Simulation summary

1. WMo3S3Te5 in Cm: optB88-vdW calculated VBM–CBM gap 0.47 eV
2. ZrWHfC3 in P3m1, #156: PET-OMAD-S (machine-learned potential) bulk modulus K 266 GPa
3. GeBi2Te4 in R-3m, #166, at 4.5 GPa: PBE (remark: doubtful: the gap is so narrow that the bands may be inverted) hole effective mass mh* harmonically averaged over directions 0.027 m_0
4. Gd3Pd5Ga in Imma, #74: PBE+U maximum local spin moment 6.930 μB
5. wurtzite-derived zinc silicon nitride: PBEsol hole effective mass mh* harmonically averaged over directions 1.186 m_0
6. NaAsVO4 in R-3, #148: PBE+U a 5.121 Å, lattice parameter c 27.10 Å
7. CdZnNbVO7 in P1, #1, -3% biaxial strain in the (001) plane: PBE (remark: doubtful) hole effective mass mh* harmonically averaged over directions 2.529 m_0
8. TaSiC2 in P3m1, #156: LDA volume 11.9 Å3/atom
9. WMoSe3Te in P3m1, #156, -1.5% uniaxial strain along [11-20]: rev-vdW-DF2 (remark: doubtful) electron effective mass m* 0.52 m_0
10. Co3Pd in R-3m, #166, -1% biaxial strain in the (0001) plane: PBEsol a 2.531 Å, lattice parameter c 24.79 Å, ρ_calc 10.26 g/cm³, ⟨dNN⟩ 2.454 Å, smallest first-neighbour distance of palladium 2.531 Å, longest Pd bond length in the first coordination shell 2.634 Å
11. PtMnO4 in Cmmm, #65: PET-OMat-S (machine-learned potential) (remark: without LO-TO splitting) top zone-centre optical mode 644 cm-1
12. Ba2CuTe3 in P-6, #174, at 2 GPa: PBEsol (remark: doubtful) DOS at the Fermi level 1.355 states/eV per atom
13. Nb5MoC3B3 in P3m1, #156, at 7.5 GPa: r²SCAN calculated VBM–CBM gap 0.00 eV
14. Pb2ZrTiO6 in P4mm, -3.6% biaxial strain in the (110) plane: PW91 calculated VBM–CBM gap 2.31 eV
15. vanadium monoxide in I4/mmm, #139, at 8 GPa: PBE a 2.981 Å, lattice parameter c 4.206 Å, ρ_calc 5.948 g/cm³, ⟨dNN⟩ 2.103 Å, smallest first-neighbour distance of oxygen 2.103 Å, longest O bond length in the first coordination shell 2.108 Å [experiment: VO (rock-salt, Fm-3m) at ambient pressure: density 5.758 g/cm³ (287 K)]
16. LuPb2AsS6 in P4/mmm, #123: r²SCAN average DOS within approximately ±0.2 eV of the Fermi level 0.697 states/eV per atom